First-principles data

Crystal  Space group  Theory  Result
GdPuO4  No. 141  r²SCAN  volume 12.8 Å³ per atom
AgMnO2  No. 63  r2SCAN+U shifted to the HSE06 gap  refractive index at 589 nm (along a) 2.75; refractive index at 589 nm (along b) 2.42; refractive index at 589 nm (along c) 2.46
ScVMn4  No. 160  r²SCAN  interband ε2 (0.5 eV) 34; interband ε2 (0.75 eV) 26; interband ε2 (1 eV) 29; interband ε2 (1.25 eV) 31; interband ε2 (1.5 eV) 30; interband ε2 (2 eV) 27
Hf6IrN4  No. 63  r²SCAN  energy of formation -1.61 eV per atom
Au2NiAl  No. 123  r²SCAN  wavelength (dip in reflectance) 670 nm; reflectance (dip in reflectance) 49 %
Ca4Ag2Au  R-3m  r²SCAN  volume 27.8 Å³ per atom
ScTa4C5  No. 166  r²SCAN  mean Bader basin volume (Sc) 8.9 Å³; mean Bader basin volume (Ta) 10.7 Å³; mean Bader basin volume (C) 12.3 Å³
BaSrIrO4  No. 107  r²SCAN  site moments (Ir) 0.44 μB